First-principles data

Task: estimate the r2SCAN result for an O atom (bonded to 2 In and 1 Ga; 2.62 Å from the defect) at interstitial H (charge -1; as H on metal; nearest metals In at 1.9 Å, In at 1.9 Å, Zn at 2.3 Å, In at 2.7 Å and Ga at 3.3 Å) in a-InGaZnO (In:Ga:Zn = 3:2:1) (remark: not checked against measurements; a learned potential made the glass; usually not the lowest form at this charge; without the cell's charged background, about 0.2 eV higher per unit of positive charge; with the core hole its sign may differ).
Answer: initial-state oxygen 1s core-electron binding energy minus its mean value in the film without defects -0.28 eV and defect-induced initial-state shift in the O 1s binding energy of the same atom -0.15 eV

Task: estimate the DD-r2SCAN result for C on Si's site next to a vacancy of O in α-quartz SiO2 (P3221) (net spin 1 μB at charge +1 and 0 μB at charge 0, in a metastable form at charge +1) (remark: one charge is never the lowest (negative U); one vibration describes it poorly; such values missed their lab check).
Answer: Huang–Rhys factor S for relaxation in charge state +1 from the geometry of charge state 0 170, ħω_eff, charge state q = +1, along the +1/0 configuration coordinate 21 meV, Huang–Rhys factor S for relaxation in charge state 0 from the geometry of charge state +1 84, ħω_eff, charge state q = 0, along the +1/0 configuration coordinate 35 meV and PL band width W(0 K) for hole capture by the 0 state 0.63 eV

Q: What does PBEsol on HSE06 geometries give for a Si dangling bond (backed by two O and one Si) with B in place of the Si (charge 0; 1.1 Å into the amorphous SiO2 from the interface; nearest its centre are B at 0.0 Å, O at 1.4 Å and O at 1.4 Å) in a stack of SiO$_2$/Si$_{0.75}$Ge$_{0.25}$(110) strained to Si (remark: atoms' shifts narrowly missed their lab check; one small model of the interface)?
A: The initial-state ΔBE(O 1s) due to the defect (single atom, higher ΔBE of 2 site types 4.0 Å from defect center) is 0.15 eV and the initial-state O 1s BE with the defect minus that without it, for one atom 4.1 Å from the defect center is -0.03 eV.

Q: What does HISS give for O vacancy with added N near the amorphous SiO$_2$/amorphous InGaZnO$_4$ interface (2.2 Å into the amorphous InGaZnO4 from interface 1) (remark: one site in one model; the passivant doesn't stay bonded at the defect; includes a wider rearrangement of the stack; an unsure charge correction; the same calculation in HSE06 missed its lab check)?
A: The trap energy E$_T$ − E$_V$ for the +5/+2 transition, with respect to the a-InGaZnO$_4$ valence band is 2.12 eV.

Q: What does PBEsol give for a 2-atom Mo cluster on bare Si(100), with buckled dimers (p(2×2)) (lowest form found, unreacted with the surface) (remark: the same calculation in r2SCAN+rVV10 missed its lab check; may include a change of the surface itself; the intact adatom is only metastable; rests on an intact structure that is metastable against reacting with the surface)?
A: The energy released per atom when isolated adatoms aggregate into the cluster (positive if exothermic) is -0.10 eV and the binding energy of one atom to the rest of the adsorbed cluster, relative to an isolated adatom (positive if bound) is -0.20 eV.

Q: What does PBE0-D3(BJ)//ωB97X-D3(BJ) give for the vapor-phase exchange reaction [Ti(N(CH$_3$)$_2$)4] + SiH(CH$_3$)$_3$ → [TiH(N(CH$_3$)$_2$)3] + Si(CH$_3$)$_3$(N(CH$_3$)$_2$) (remark: not checked against measurements)?
A: The enthalpy change from reactants to products at 298 K is 43.6 kJ mol⁻¹.

Task: estimate the harmonic transition-state theory on rev-vdW-DF2 result for CH$_3$C(O)O(ads) → CH$_2$C(O)O(ads) + H(ads) on the Ir(100) surface (remark: this method missed its lab check on barriers).
Answer: log10 of the forward rate constant in s⁻¹ at 200 °C 3.3, log10 of the forward rate constant in s⁻¹ at 300 °C 4.8, log10 of the forward rate constant in s⁻¹ at 400 °C 5.8 and log10 of the reverse reaction rate per site in s⁻¹ at unit coverages and 300 °C 4.4

Task: estimate the RPBE//rev-vdW-DF2 result for the reaction SiCH3* → CH3* + Si* on Si-terminated TaSi2(10-12) precovered with 11.8 Si per nm² (1.53 nm² cell) (remark: the surface itself rearranges; the barrier may be too high, as the path starts above the reactants' lowest state).
Answer: forward barrier E$_a$,fwd, referenced to the adsorbed reactant 2.06 eV and reverse E$_a$ relative to isolated adsorbed products 2.45 eV

Q: What does r2SCAN+rVV10 give for the reaction 1/2 S2(g) → S(surface) on 4H-SiC(11$\bar{2}$0) with 14.9 S per nm² adsorbed onto the initially bare surface (1.07 nm² cell) (remark: this method missed its lab check on metals; a rebuilt layer, which a real surface needn't reach)?
A: The average reaction energy from zero to this coverage is -1.41 eV and the interval-averaged reaction energy (coverage from 7.5/nm² to the current coverage) is -0.63 eV.

Task: estimate the binary-encounter-Bethe (BEB) theory on G0W0 levels//ωB97X-D3(BJ) result for gaseous SeO3 (name: selenium trioxide) (remark: not checked against measurements).
Answer: electron energy at the ionization cross section maximum 94 eV

Task: estimate the harmonic transition-state theory on RPBE//rev-vdW-DF2 result for the reaction NH* → H* + N* on Al/Ni-terminated NiAl(110) precovered with 7.5 Al(CH3) per nm² (0.94 nm² cell) (remark: an adsorbed state may be short-lived; the barrier may be too high, as the path starts above the reactants' lowest state; the surface itself rearranges; the layer rearranges into a higher form than its reference, and a lower one may exist).
Answer: log10 of the forward rate constant in s⁻¹ at 200 °C -14.2, log10 of the forward rate constant in s⁻¹ at 300 °C -9.4 and log10 of the forward rate constant in s⁻¹ at 400 °C -5.9

Q: What does r2SCAN give for an O atom (bonded to 2 Ga and 1 Zn at 1.82 to 2.06 Å) in a-InGaZnO (In:Ga:Zn = 1:4:1) (defect-free, quenched sample 8) (remark: such values missed their lab check; a learned potential made the glass)?
A: The NQCC C_Q for ¹⁷O is 6.03 MHz and the EFG asymmetry parameter η is 0.30.

Task: estimate the RPBE//rev-vdW-DF2 result for SiH3N(CH3)2 adsorbed on Si-terminated PtSi(011) (axes b < a < c) precovered with 3.8 N(CH3)2 per nm² (1.58 nm² cell) (remark: the same calculation in rev-vdW-DF2 missed its lab check on clean surfaces).
Answer: adsorption energy E$_{ads}$ (negative = bound) 1.73 eV and E$_{ads}$ − E$_{ads}$(clean surface), positive if weaker 2.03 eV

Task: estimate the r2SCAN on r2SCAN+rVV10 geometries result for 2H-MoSe$_2$:I (P63/mmc, 6.25% Se-site substitution, [I] = 2.0×10²¹ cm⁻³) (bulk layered crystal, periodic array of neutral dopants, at the undoped r2SCAN+rVV10 lattice, no spin-orbit coupling) (remark: not checked against measurements).
Answer: Fermi level position above the conduction band edge of the undoped host in the rigid-band approximation (RBA) at the same electron count 0.228 eV and electronic density of states at E$_F$ from the undoped band structure, rigidly filled with the same number of conduction electrons 2e+22 per eV per cm³

Task: estimate the r2SCAN with a full core hole result for an O atom (neighbours Ga at 1.85 Å (which has 4 O), In at 2.02 Å (5 O), In at 2.08 Å (5 O)) in amorphous InGaZnO4 of low density (5.24 g/cm³) (defect-free, quenched sample 6, 1 eV broadening, energy scale calibrated to ZnO's measured peak) (remark: not checked against measurements; a learned potential made the glass).
Answer: O K-edge σ$_{abs}$ at peak 1 of 3 0.74 Mb, absolute height of the 2nd of 3 peaks in the oxygen K-edge absorption spectrum 0.80 Mb and absolute height of the 3rd of 3 oxygen K-edge absorption peaks 1.01 Mb

Task: estimate the ωB97X-D3(BJ) result for the product complex of the gas-phase reaction Al(CH3CH(CH3)O)(CH3)2 + Si(NH2)(OSiH3)3 → Al(CH3CH(CH3)O)(CH3)(NH2) + Si(CH3)(OSiH3)3 (singlet; second reactant: a molecular model of an amino group on oxide; surface modeled: silicon oxynitride).
Answer: Si-C internuclear distance for the bond formed in going from reactants to products 1.84 Å and Mayer bond order of the Si–C bond formed in the reaction 1.22

Task: estimate the DD-r2SCAN result for the $\mathrm{Sn_{Zr}}$ defect in baddeleyite (ZrO$_2$) (net spin 1 μB at charge -1 and 0 μB at charge -2) (remark: one charge is never the lowest (negative U)).
Answer: mass-weighted atomic displacement between the relaxed -1 and -2 charge states 2.08 amu^½ Å and maximum ionic displacement between the -1 and -2 charge states 0.20 Å

Task: estimate the binary-encounter-Bethe (BEB) theory on G0W0 levels//ωB97X-D3(BJ) result for gaseous SiH2(iPr) (name: dihydrido(isopropyl)silicon) (remark: not checked against measurements).
Answer: total cross section for ionization by electron impact at 70 eV 13.4 Å², total cross section for ionization by electron impact at 100 eV 12.7 Å², total cross section for ionization by electron impact at 200 eV 9.73 Å², total cross section for ionization by electron impact at 500 eV 5.53 Å² and total cross section for ionization by electron impact at 1000 eV 3.31 Å²

Q: What does DD-PBE0 + transition-state theory with r2SCAN prefactors give for a-In-Zn-O (In:Zn = 2:1) containing an O_i defect (mean over sites) (remark: a learned potential made the glass; not checked against measurements; it may sooner change its charge at most sites; a lower hop is often missed)?
A: The log₁₀(k/s⁻¹) for lowest-barrier transfer of the O–O bond to a new O pair, q = 0, 100 °C is -5.7, the log₁₀(k/s⁻¹) for lowest-barrier transfer of the O–O bond to a new O pair, q = 0, 250 °C is -0.2 and the log₁₀(k/s⁻¹) for lowest-barrier transfer of the O–O bond to a new O pair, q = 0, 400 °C is 2.8.

Q: What does PW6B95-D3(BJ)//ωB97X-D3(BJ) give for the reactant complex of the gas-phase insertion WO2Cl2 + GeH2 → WO2(GeH2Cl)Cl (singlet) (remark: not checked against measurements)?
A: The ΔH(298 K) relative to separated reactants is -100.6 kJ mol⁻¹.

Task: estimate the HSE06 result for N on O's site next to Zn on In's site in bixbyite In2O3 (Ia-3) (charge +1, spin 1/2, on the In site with 6 O at a mean 2.19 Å, about C1 symmetry, nucleus: In with 5 O at 2.12 to 2.24 Å and 1 N at 2.29 Å, 2.29 Å from the atom with the most spin) (remark: the sign means little, as η is near 1).
Answer: quadrupolar coupling constant C$_Q$ of ¹¹⁵In -111 MHz and EFG asymmetry parameter η 0.98

Task: estimate the ωB97M-V/SMD//B3LYP-D4 result for the H$_3$PO$_4$-promoted aqueous-phase hydrolysis of the Si-O linkage in the Si(OH)$_3$-OSi(OH)$_2$F cluster representing SiO$_2$ (3 further explicit waters, etchant at 1 mol/L, associative path) (remark: this method missed its lab check).
Answer: ΔE$_{el}$(separated reactants → reactant complex) -75.2 kJ mol⁻¹, electronic energy of TS1 (Si–O bond formation) relative to the isolated reactants -16.1 kJ mol⁻¹, ΔE$_{elec}$ of the intermediate (adduct) vs. separated reactants -18.8 kJ mol⁻¹, ΔE‡_elec (separated reactants → TS2, Si–O bond rupture, 2 × H transfer) 0.7 kJ mol⁻¹ and electronic energy change from the isolated reactants to the product complex -58.7 kJ mol⁻¹

Task: estimate the r2SCAN+rVV10 result for a C atom (bonded to 3 H and C; one of 2 alike) of intact adsorbed iPrOH on bare β-Ga2O3(010) (coverage 0.73 per nm²) (remark: the surface is metastable, as it has a lower form).
Answer: interatomic distance between bonded C and H atoms 1.09 Å, bond distance R(C–C) 1.51 Å and vertical distance above the highest heavy atom of the adsorbate-free surface 2.9 Å

Q: What does PBEsol on r2SCAN geometries give for vacancy-mediated Co diffusion in IrO$_2$ (P4$_2$/mnm) (on Ir's site, paired with a vacancy of Ir) (remark: not checked against measurements; a lower path may be missing; activation energies built on it missed their lab check)?
A: The energy barrier for migration parallel to [1$\bar{1}$0] is 4.18 eV, the upper limit on the migration energy for diffusion in all three dimensions is 4.18 eV and the energy of the highest solute–vacancy exchange transition state above the lowest-energy solute–vacancy pair is 2.14 eV.